First-principles data

## LiNb2Se4 (No. 58)
r2SCAN+rVV10 results
magnetic moment: 0.00 Bohr magnetons per atom

## full-Heusler Fe2NbAl (No. 225)
DFT (r2SCAN) results
magnetic moment: 0.00 Bohr magnetons per atom

## MnNbBr6 (No. 162)
r2SCAN+U+rVV10 results
remark: the magnetic order is undecided
magnetic moment: 0.50 Bohr magnetons per atom

## CsLa2Br4Cl (No. 127)
HSE06+D3 results
magnetic moment: 0.00 Bohr magnetons per atom

## BaNi5As3 (No. 63)
DFT (r2SCAN) results
magnetic moment: 0.00 Bohr magnetons per atom

## Li2CdSiS4 (No. 31)
DFT (r2SCAN) results
magnetic moment: 0.00 Bohr magnetons per atom

## RbPb2Cl5 (I4/mcm)
r2SCAN+rVV10 results
magnetic moment: 0.00 Bohr magnetons per atom

## CsRu2O5(OH) (Cc)
DFT (r2SCAN) results
magnetic moment: 0.00 Bohr magnetons per atom

## KCo4O8 (No. 160)
DFT (r2SCAN) results
remark: the magnetic order is undecided
magnetic moment: 0.08 Bohr magnetons per atom

## NdFe4P12 (Im-3)
DFT (r2SCAN) results
remark: 4f moments left out
magnetic moment: 0.00 Bohr magnetons per atom
experiment: saturation moment per atom = 0.101 μB (filled skutterudite, single crystal, 1.4 K, at 5 T, magnetization)

## MoO3·2H2O (Cm)
r2SCAN+D4 results
magnetic moment: 0.00 Bohr magnetons per atom

## MnVTe2 (R-3m)
r2SCAN+rVV10 results
magnetic moment: 0.00 Bohr magnetons per atom